Simulation summary

compound; symmetry; method; result
CrRu3; Imm2; r2SCAN meta-GGA; "elastic stiffness C11 486 GPa; elastic stiffness C12 133 GPa; elastic stiffness C13 170 GPa; elastic stiffness C22 507 GPa; elastic stiffness C23 144 GPa; elastic stiffness C33 489 GPa"
Ba5AsI5; C2/m; HSE06 hybrid DFT; bandgap calculated with spin–orbit coupling (SOC) 0.00 eV
Na3PuV2S6; C2/m; r2SCAN meta-GGA; enthalpy of formation -1.53 eV atom⁻¹
Mo2O2(PO4)(P2O7); P21/c; r2SCAN+U; "⟨V_Bader⟩(Mo) 9.3 Å³; ⟨V_Bader⟩(P) 2.8 Å³; ⟨V_Bader⟩(O) 16.3 Å³"
Rb2H2Cl3F; Fmm2; r2SCAN meta-GGA; "⟨V_Bader⟩(Rb) 28.6 Å³; ⟨V_Bader⟩(H) 2.1 Å³; ⟨V_Bader⟩(Cl) 35.7 Å³; ⟨V_Bader⟩(F) 21.4 Å³"
MgCrV(PO4)2F2; P1; r2SCAN+U shifted to the HSE06 gap; "RI at 589 nm (3° from the c axis) 1.67; n (λ = 589 nm, E at 41° to a) 1.74; n(589 nm) at 53° from the b axis 1.76"
Co2Ni2Ir; C2/m; r2SCAN meta-GGA; "real part of the relative permittivity at 633 nm -9.7; ε2 at 633 nm 27"
BaCuF4; I4/mcm; r2SCAN shifted to the HSE06 gap; "static refractive index n(0) 1.48; ε_inf 2.20; n(589 nm) 1.49; long-wavelength Δn 0.015; optical anisotropy Δn (589 nm) 0.016; Abbe no. 82"
BaMg5Pd2; Immm; r2SCAN meta-GGA; "Ba-5d N(EF) per eV per Ba atom 1.09; Pd-4d N(EF) per eV per Pd atom 0.12"
Pd7AlP2Te2; I4/mmm; r2SCAN meta-GGA; "ε2^inter(0.5 eV) 26; ε2^inter(0.75 eV) 33; ε2^inter(1 eV) 40; ε2^inter(1.25 eV) 45; ε2^inter(1.5 eV) 42; ε2^inter(2 eV) 27"
UPdGa5; P4/mmm; r2SCAN meta-GGA; "elastic stiffness C11 188 GPa; elastic stiffness C12 35.0 GPa; elastic stiffness C13 62.8 GPa; elastic stiffness C33 193 GPa; elastic stiffness C44 59.4 GPa; elastic stiffness C66 48.7 GPa"
BaPdAuSn2; P4/nmm; r2SCAN meta-GGA; volume per atom 25.3 A^3/atom
Sr2AgAu4Sn3; P-4m2; r2SCAN meta-GGA; volume per atom 24.6 A^3/atom
Ni20Zn3B6; Fm-3m; r2SCAN meta-GGA; "elastic stiffness C11 347 GPa; elastic stiffness C12 176 GPa; elastic stiffness C44 94.1 GPa"
Y2RuRh; P4/mmm; r2SCAN meta-GGA; "yttrium electric field gradient (Vzz) 0.24 ×10²¹ V/m²; (Vxx − Vyy)/Vzz at the Y site 0.00; ruthenium electric field gradient (Vzz) 1.97 ×10²¹ V/m²; (Vxx − Vyy)/Vzz at the Ru site 0.00; magnitude of CQ(Ru) 21.9 MHz; highest nuclear quadrupole resonance frequency of ruthenium 6.58 MHz"
Ag2MnSiSe4; I-42m; r2SCAN+rVV10; "electron DOS effective mass 0.24 m_e; effective density of states in the conduction band at 300 K 2.9e+18 per cm³; gap to the next-higher conduction band in the same spin channel 0.88 eV; valence-band hole effective mass 1.5 m_e; hole density-of-states effective mass 3.8 m_e; valence band effective density of states Nv at 300 K 1.9e+20 per cm³"
FrAcS2; R-3m; r2SCAN+rVV10; "electron effective mass in the ab plane 0.50 m_e; electron effective mass me* along the c direction 0.58 m_e"
Rb2KPbBr6; P21/c; r2SCAN+rVV10; "6p-projected electron count per Pb site in the occupied bands 1.6; 4p-projected electron count per Br site in the occupied bands 5.5; occupied Br 4p band centre relative to the VBM -1.52 eV"
Sr3Ca5Mn4Fe4O24; Cm; r2SCAN+U; total magnetic moment per atom 0.55 μB per atom
Cs2(SH)I; P21/m; r2SCAN+rVV10; "magnitude of CQ(S) 31.3 MHz; highest nuclear quadrupole resonance frequency of sulfur 15.6 MHz; iodine electric field gradient (Vzz) 3.00 ×10²¹ V/m²; (Vxx − Vyy)/Vzz at the I site 0.08; magnitude of CQ(I) 49.9 MHz; highest nuclear quadrupole resonance frequency of iodine 14.9 MHz"
Pb3Mn5V2O16; P-3m1; r2SCAN+U; K0 125 GPa
C12H12N4O8P2Zn2; P21/c; r2SCAN+rVV10 shifted to the HSE06 gap; "n (λ = 589 nm, E at 45° to a) 1.62; index of refraction along b at a wavelength of 589 nm 1.82; RI at 589 nm (17° from the c axis) 1.96"
Sr2CoMoO6; C2/m; r2SCAN+U shifted to the HSE06 gap; "computed absorption onset relative to the band gap 0.29 eV; photon energy at which the direct absorption coefficient reaches 10 μm⁻¹ 2.99 eV; α at 589 nm (direct transitions only) 0.00 per μm; limiting efficiency of a 0.5-micrometre-thick solar cell based on the direct absorption spectrum 6.5 %"
C10H10ClNO4; P21/m; r2SCAN+rVV10 shifted to the HSE06 gap; "static refractive index n(0) 1.75; ε_inf 3.08; n(589 nm) 1.80; long-wavelength Δn 0.398; optical anisotropy Δn (589 nm) 0.447; Abbe no. 25"